Calculated properties

NH$_3$* + Cl* → NH$_2$* + HCl* on Al$_3$Sc(111) (Al/Sc termination) was studied in optB88-vdW//rev-vdW-DF2 (remark: not checked against measurements), where its reaction energy relative to isolated adsorbed species, without coadsorbate interactions equals 1.38 eV.
Within transition-state theory with Eckart tunneling on ωB97M-V//ωB97X-D3(BJ), the gas-phase reaction HfCpCl3 + cyclo[OSiH2OSiH2OSiH2] → Hf(OSiH2OSiH2OSiH2(cyclo[CHCHCHCHCH]))Cl3 (second reactant: a molecular model of a siloxane ring of three Si; surface modeled: silica) (remark: not checked against measurements) is found to have a log₁₀[k$_∞$(100 °C)/(cm³ molec⁻¹ s⁻¹)] of -42.1, a log₁₀[k$_∞$(200 °C)/(cm³ molec⁻¹ s⁻¹)] of -36.6, a log₁₀[k$_∞$(300 °C)/(cm³ molec⁻¹ s⁻¹)] of -32.9 and a log₁₀[k$_∞$(400 °C)/(cm³ molec⁻¹ s⁻¹)] of -30.4.
Ge-site S at the (111) ESF in cubic Ge [Fd$\bar{3}$m] (0 charge state, referenced to the corresponding site in the bulk) was studied in PBEsol on rescaled r2SCAN geometries (VASP) (remark: not checked against measurements; the reference site may not be converged; a lower structure may be missing), where its site energy at 1.2 Å from the fault center (cubic stacking) equals -0.130 eV and its segregation energy in a hexagonally stacked layer 2.0 Å from the fault centre equals -0.117 eV.
Within RPBE on rescaled r2SCAN geometries, B bound to a monovacancy in cubic Mo [Im$\bar{3}$m] (B adjacent to 13 Mo) (remark: not checked against measurements) is found to have a binding energy of interstitial boron to the vacancy excluding ZPE (positive for attraction) of 2.35 eV and a vacancy trap binding energy for the boron interstitial (attraction positive, r2SCAN ZPVE included) of 2.44 eV.